Calculations on cleavage through a sheet of Sn on Cu sites in the (111) plane of Cu (space group Fm-3m) (2.01 Sn per nm² or 1 per 9 primitive cells of the plane, neutral cell, cut between atomic planes 2.06 Å apart) with DFT (r2SCAN) yield a tensile stress across the cleavage plane when rigidly opened by 0.25 Å of 17.1 GPa, a tensile stress across the cleavage plane when rigidly opened by 0.45 Å of 20.0 GPa, a tensile stress across the cleavage plane when rigidly opened by 0.65 Å of 19.0 GPa, a tensile stress across the cleavage plane when rigidly opened by 0.9 Å of 15.8 GPa, a tensile stress across the cleavage plane when rigidly opened by 1.4 Å of 9.27 GPa and a tensile stress across the cleavage plane when rigidly opened by 2.2 Å of 3.34 GPa.
Calculations on decohesion between adjacent (10-10) planes in Hf (space group P63/mmc, no. 194) (cleaved between atomic layers spaced 1.84 Å apart) with DFT (r2SCAN) (remark: r2SCAN probably overstates the clean faces' magnetism) yield a tensile stress across the cleavage plane when rigidly opened by 1.05 Å of 19.7 GPa, a tensile stress across the cleavage plane when rigidly opened by 1.4 Å of 16.2 GPa, a tensile stress across the cleavage plane when rigidly opened by 1.9 Å of 11.4 GPa, a tensile stress across the cleavage plane when rigidly opened by 2.6 Å of 6.05 GPa and a tensile stress across the cleavage plane when rigidly opened by 3.6 Å of 1.58 GPa.
With DFT (r2SCAN), we obtain for brittle cleavage along a (001) sheet of O solutes occupying Si lattice sites in MoSi2 (space group I4/mmm, no. 139) (C11b structure, 2.44 O per nm² or 1 per 4 primitive cells of the plane, charge-neutral cell, cleaved between atomic planes 1.33 Å apart, Si-terminated on both sides) a tensile stress across the cleavage plane when rigidly opened by 2.2 Å of 3.99 GPa.
With DFT (r2SCAN), we obtain for decohesion between adjacent (10-11) planes in Mg (space group P63/mmc, no. 194) (cleaved between atomic layers spaced 2.02 Å apart) a tensile stress across the cleavage plane when rigidly opened by 0.15 Å of 3.53 GPa, a tensile stress across the cleavage plane when rigidly opened by 0.3 Å of 5.94 GPa, a tensile stress across the cleavage plane when rigidly opened by 0.45 Å of 7.41 GPa, a tensile stress across the cleavage plane when rigidly opened by 0.6 Å of 8.18 GPa, a tensile stress across the cleavage plane when rigidly opened by 0.74 Å of 8.39 GPa and a tensile stress across the cleavage plane when rigidly opened by 0.8 Å of 8.36 GPa.
Calculations on decohesion between adjacent (101) planes in IrO2 (space group P42/mnm, no. 136) (rutile structure, cleaved between atomic layers 0.99 Å apart, both surfaces O-terminated) with DFT (r2SCAN) yield a tensile stress across the cleavage plane when rigidly opened by 1.05 Å of 20.0 GPa, a tensile stress across the cleavage plane when rigidly opened by 1.4 Å of 10.0 GPa, a tensile stress across the cleavage plane when rigidly opened by 1.9 Å of 3.88 GPa, a tensile stress across the cleavage plane when rigidly opened by 2.6 Å of 1.15 GPa and a tensile stress across the cleavage plane when rigidly opened by 3.6 Å of 0.16 GPa.
With DFT (r2SCAN), we obtain for decohesion between adjacent (110) planes in BeCu (space group Pm-3m, no. 221) (copper and beryllium in the top layer of each fracture surface, split between planes spaced 1.89 Å apart) a tensile stress across the cleavage plane when rigidly opened by 1.4 Å of 15.7 GPa, a tensile stress across the cleavage plane when rigidly opened by 1.9 Å of 5.74 GPa, a tensile stress across the cleavage plane when rigidly opened by 2.6 Å of 1.66 GPa and a tensile stress across the cleavage plane when rigidly opened by 3.6 Å of 0.44 GPa.
With DFT (r2SCAN), we obtain for brittle cleavage along a (111) sheet of Re solutes occupying Ir lattice sites in Ir (space group Fm-3m, no. 225) (Re areal density 3.91 nm⁻², i.e. 1 per 4 in-plane primitive cells, uncharged cell, interlayer spacing 2.22 Å at the cut) a tensile stress across the cleavage plane when rigidly opened by 0.25 Å of 38.8 GPa, a tensile stress across the cleavage plane when rigidly opened by 0.45 Å of 44.8 GPa, a tensile stress across the cleavage plane when rigidly opened by 0.65 Å of 41.2 GPa, a tensile stress across the cleavage plane when rigidly opened by 0.9 Å of 32.4 GPa, a tensile stress across the cleavage plane when rigidly opened by 1.4 Å of 16.2 GPa and a tensile stress across the cleavage plane when rigidly opened by 2.2 Å of 4.44 GPa.
Calculations on decohesion between adjacent (111) planes in LiF (space group Fm-3m, no. 225) (cleavage between adjacent Li and F planes spaced 1.15 Å apart) with DFT (r2SCAN) yield a tensile stress across the cleavage plane when rigidly opened by 1.1 Å of 47.2 GPa, a tensile stress across the cleavage plane when rigidly opened by 1.4 Å of 45.1 GPa, a tensile stress across the cleavage plane when rigidly opened by 1.9 Å of 34.1 GPa, a tensile stress across the cleavage plane when rigidly opened by 2.6 Å of 10.1 GPa and a tensile stress across the cleavage plane when rigidly opened by 3.6 Å of 4.02 GPa.